Computed values

At the RPBE//r²SCAN+rVV10 level, the etch step (*O)2(*S)SiF + H(g) → (*O)(*S)SiF• + *OH (H• breaking the Si-O back bond, from the O side; S in place of one of the site's O neighbours) on α-cristobalite SiO2(101) with 4.9 ≡Si-OH per nm² (one OH per surface Si bearing it) (1.63 nm^2 surface supercell) (remark: r2SCAN+rVV10 missed its lab check on barriers; a lower path may exist; semilocal DFT tends to lower or remove radicals' barriers) shows an activation barrier (from the adsorbed state) of 1.42 eV, a transition-state energy (relative to the separated reactants) of 1.50 eV, a reverse barrier of 0.67 eV and an overall barrier (largest rise from any state to a later one) of 1.50 eV. According to r²SCAN+rVV10, the band of the bend of OH bonded to Ga (the highest in wavenumber of 4 such; 2 modes per cell) on hydroxylated β-Ga2O3(010), with 5.8 terminal OH and 5.8 bridging OH per nm² (1.4 nm² cell) (remark: such values missed their lab check in r2SCAN+rVV10; noisy force constants) has a harmonic wavenumber (intensity-weighted mean) of 1027 cm-1 and a harmonic wavenumber with D in place of H of 749 cm-1. According to r²SCAN, an added fluorine atom in amorphous Ti42Si8N50 (mean across supercells, equilibrium occupancy θ = 0.5 at the most stable site, ideal F2 gas) (remark: not checked against measurements; a most stable site has a host atom moved to another place, and a lower one may have been missed; a learned potential made the glass) has a log10 of the gas pressure in bar (25 °C) of -152.4, a log10 of the gas pressure in bar (100 °C) of -120.1 and a log10 of the gas pressure in bar (400 °C) of -63.0. According to r²SCAN+rVV10, the reaction NH3(g) → N(surface) + 3/2 H2(g) on N adsorbed on clean Ge(100)-p(2×2) with tilted dimers, 12.5 atoms/nm² (1.28 nm^2 surface supercell) (remark: this method missed its lab check on metals; a rebuilt layer, which a real surface needn't reach) has a mean reaction energy (from zero up to this coverage) of 1.02 eV. At the ωB97M-V with measured sublimation enthalpies and rev-vdW-DF2's formation energy of the solid level, the reaction MoH2Cp2(g) + 2 SiH2I2(g) → MoSi2(s) + CpH(g) + 5/2 C2H2(g) + 5/2 H2(g) + 4 I(g) (remark: this method missed its lab check) shows a reaction enthalpy at 298 K of 9.38 eV. According to rev-vdW-DF2//r²SCAN+rVV10, the reaction GeH3* → GeH2* + H* (decomposition of an adsorbed fragment; the group's H moves to a surface Si atom that is three or more bonds from its site, and its Ge atom bonds to a surface Si atom that is bonded to its site) at the two atoms of one dimer (Si-GeH3 and Si-H) on otherwise clean silicon(001)-2×1, strained by −1.5% in-plane (periodic surface cell, 2.29 nm²) (remark: not checked against measurements; a bare dimer is flat rather than buckled in some state; other bonds change too; the path was followed in a higher electronic state) has a reaction energy of 0.16 eV. At the r²SCAN-D4/SMD//B3LYP-D4 level, the aqueous cleavage of the Si-O bond of SiH-O at a corner of the cage Si4O6, whose other corners bear H (a cluster model of hydrogen silsesquioxane) by water (helped by H3PO4) (3 additional explicit water molecules, 1 M etchant, associative pathway, not the lowest path found) (remark: this method missed its lab check) shows a Gibbs energy barrier at 25 °C (largest rise from the reactants or any minimum reached first) of 42.1 kJ/mol. At the ωB97M-V/SMD//B3LYP-D4 with 12 explicit outer waters plus a DLPNO-CCSD(T) correction found without them level, the aqueous equilibrium [Si(C3H2O4)(OH)3]⁻ + C3H4O4 ⇌ [Si(C3H2O4)2(OH)(H2O)]⁻ + H2O (ligand, in any protonation state: malonate) (remark: not checked against measurements, and ωB97M-V/SMD's mean absolute error on binding constants is 1.8 log units) shows a log10 of the equilibrium constant at 25 °C of 2.0. According to DLPNO-CCSD(T)/CBS//B3LYP-D4 plus ωB97M-V/SMD solvation with no outer waters, the aqueous half-reaction [Pt(OH)5(H2O)]⁻ + 2 H⁺ + 2 e⁻ ⇌ [Pt(OH)3(H2O)]⁻ + 2 H2O (remark: the same calculation in ωB97M-V/SMD missed its lab check; the method's mean absolute error on like measurements is 0.29 V) has a standard reduction potential vs SHE of 0.91 V. At the transition-state theory on optB88-vdW//r²SCAN+rVV10 (no better than guessing on published processes) level, the initial uptake of tetrakis(tert-butoxo)hafnium with no inhibitor on bare Cu(111) versus amorphous Si3N4 with 4.3 NH2 and 4.3 NH per nm² (precursor at 10 Pa) (remark: r2SCAN+rVV10 missed its lab check on sticking probabilities; first steps on ideal surfaces, not a film's selectivity; one patch of a glass that a learned potential made; the slab has a lower form; this approach missed its lab check on selectivity) shows a log10 of the uptake rate on Cu(111) over that on Si3N4 (150 °C) of -0.5. According to HISS, substitutional hydrogen on an oxygen site, H_O, in amorphous indium gallium zinc oxide (In:Ga:Zn = 1:3:2) (remark: a learned potential made the glass; not checked against measurements; some of its traps are shallow in r2SCAN, and may ionise in a larger cell) has a standard deviation over sites of the transition level (+1/-1) of 0.38 eV and a standard deviation over sites of the transition level (+1/-1, after any downhill hop at each charge) of 0.33 eV. According to TASK on r²SCAN+rVV10 geometries, 2H-WSe2 (P63/mmc) with N on 1.56% of the Se sites (5.0×10²⁰ cm⁻³) (bulk layered crystal, periodic array of neutral dopants, at the undoped r2SCAN+rVV10 lattice, no spin-orbit coupling) (remark: not checked against measurements; its carriers are neither clearly free nor bound) has an energy of the conduction valley at 0.25 of the way from K to H relative to the band edge (undoped host) of 0.097 eV, a change on doping in the energy of the conduction valley at 0.25 of the way from K to H relative to the band edge of -0.082 eV and a depth of the valence valley at K below the valence band edge (undoped host) of 0.222 eV. According to ωB97M-V//ωB97X-D3(BJ), gaseous HfCl2(NEtMe) (name: dichloro(ethylmethylamido)hafnium) has a change in the cation's energy on relaxing from the neutral's geometry (the cation is rearranged) of -0.49 eV and a change in the anion's energy on relaxing from the neutral's geometry of -0.07 eV. At the PBEsol level, Sn-doped t-ZrO2 (P42/nmc) with 6.25% cation substitution and 3.12% of O sites vacant, the vacancies left uncompensated (relaxed lattice parameters and positions (zero stress), one Zr30Sn2O62 SQS, no configurational averaging) (remark: the same calculation in r2SCAN+rVV10 missed its lab check) shows a mean static permittivity (at fixed strain) of 43.7, a lowest principal static permittivity (at fixed strain) of 21.1, a middle principal static permittivity (at fixed strain) of 53.4 and a highest principal static permittivity (at fixed strain) of 56.6. According to LAK on r²SCAN geometries, an In atom (bonded to 5 O and 1 H; to 5 O without the defect; 2.10 Å from the defect) at interstitial H (charge -1; as H on metal; nearest metals Zn at 1.6 Å, In at 2.1 Å, In at 3.1 Å, In at 3.6 Å and Zn at 3.6 Å) in amorphous indium zinc oxide with an atomic In:Zn ratio of 2:1 (remark: such values missed their lab check, which had only other elements; a learned potential made the glass; usually not the lowest form at this charge) has a quadrupole coupling C_Q of ¹¹⁵In of -201 MHz. At the PBEsol level, anatase TiO2 with 1 Be for Ti and 2 F for O in 8 formula units (lowest arrangement found, stress-free, space group P1) (remark: not checked against measurements) shows a lowest zone-center optical phonon (24-atom cell, no LO-TO splitting) of 72 cm-1 and a highest zone-center optical phonon (24-atom cell, no LO-TO splitting) of 953 cm-1.